{"compound": "an O vacancy with added Se near the interface of amorphous SiO2 on amorphous InGaZnO4", "system": "0.8 Å into the amorphous InGaZnO4 from interface 1", "method": "DFT-r2SCAN", "remark": "one site in one model; a metastable level in HSE06; the glass itself may hold the carrier; the same calculation in HSE06 missed its lab check", "thermodynamic charge-state transition energy (+2/+1) measured from the valence band top of amorphous InGaZnO4 [eV]": 1.17, "thermodynamic charge-state transition energy (+1/0) measured from the valence band top of amorphous InGaZnO4 [eV]": 0.89}
{"compound": "an O vacancy with added Se near the interface of amorphous Al2O3 on amorphous InGaZnO4", "system": "0.2 Å into the amorphous InGaZnO4 from interface 1", "method": "TASK", "remark": "one site in one model; the glass itself may hold the carrier; its depth differs with its charge; the same calculation in HSE06 missed its lab check", "thermodynamic charge-state transition energy (+2/0) measured from the valence band top of amorphous InGaZnO4 [eV]": 1.54}
{"compound": "C_O point defect close to the interface of amorphous HfO2 on amorphous InGaZnO4", "system": "0.9 Å into the a-InGaZnO4 from interface 1", "method": "DFT-r2SCAN", "remark": "one site in one model; the glass itself may hold the carrier; includes a wider rearrangement of the stack; its depth differs with its charge; the same calculation in HSE06 missed its lab check", "thermodynamic charge-state transition energy (+6/+4) measured from the valence band top of amorphous InGaZnO4 [eV]": 0.85}